{"formula": "BIn3N4", "sg": "P-43m", "xc": "GFN1-xTB (tight binding)", "arithmetic mean of the Voigt and Reuss shear moduli [GPa]": 42.63, "Hill Young's modulus EH [GPa]": 113.0, "elastic modulus C11 [GPa]": 154.8, "elastic modulus C12 [GPa]": 83.78, "elastic modulus C44 [GPa]": 48.14, "Poisson's ratio from the Hill-averaged bulk and shear moduli": 0.325}
{"formula": "ScAgS2", "sg": "P3m1", "xc": "r²SCAN", "enthalpy of formation [eV/atom]": -1.5}
{"formula": "CaSiSr", "sg": "F-43m", "xc": "PBEsol", "harmonic mean of the directional hole effective masses [mₑ]": 0.506, "arithmetic mean of the Voigt and Reuss shear moduli [GPa]": 20.15, "Hill Young's modulus EH [GPa]": 50.61, "elastic modulus C11 [GPa]": 75.69, "elastic modulus C12 [GPa]": 14.00}
{"formula": "Se4Si3", "sg": "Pbam", "case": "+1.6% uniaxial strain along [010]", "xc": "vdW-DF3-opt1", "mean atomic volume [Å³/atom]": 21}